{"compound": "C40 chromium disilicide", "system": "neutral Cr vacancy defect, 27-atom cell, Si-rich", "method": "SevenNet-0 (machine-learned potential)", "formation energy [eV]": 0.77}
{"compound": "Nb₂CN", "space_group": "R-3m, #166", "system": "neutral C-on-N antisite defect, 28-atom cell, from the pure elements", "method": "PET-OMAD-S (machine-learned potential)", "formation energy [eV]": 1.35}
{"compound": "Zr₃CN₂", "space_group": "P-1, #2", "system": "neutral N self-interstitial, 24-atom cell, from the pure elements", "method": "DFT-PBE", "formation energy [eV]": 2.54}
{"compound": "Ge₂Si₃", "space_group": "R3m, #160", "system": "neutral Si-on-Ge antisite defect (next to 4 Ge), 40-atom cell, Si-rich", "method": "SevenNet-l3i5 (machine-learned potential)", "formation energy [eV]": 0.00}
{"compound": "Y2ScAlO6", "space_group": "P-6m2", "system": "neutral H interstitial, 30-atom cell, from the pure elements", "method": "DFT (LDA)", "remark": "doubtful: it includes the strain energy of another functional's geometry", "formation energy [eV]": 1.97}
{"compound": "Sn₂S₃Se", "space_group": "Ima2, #46", "system": "neutral Sn self-interstitial, 24-atom cell, from the pure elements", "method": "WC", "remark": "doubtful: it includes the strain energy of another functional's geometry", "formation energy [eV]": -0.30}
{"compound": "Ge₆SeTe₅", "space_group": "Cm, #8", "system": "neutral Ge vacancy defect (site 2 of 6), 36-atom cell, from the pure elements", "method": "DFT-PBEsol", "formation energy [eV]": 0.50}
{"compound": "BiSbSeTe₂", "system": "neutral Te vacancy defect (next to 2 Bi and 1 Sb) in a sheet, 20-atom cell, from the pure elements", "method": "MACE-MPA-0+D3(BJ) (machine-learned potential)", "formation energy [eV]": 1.23}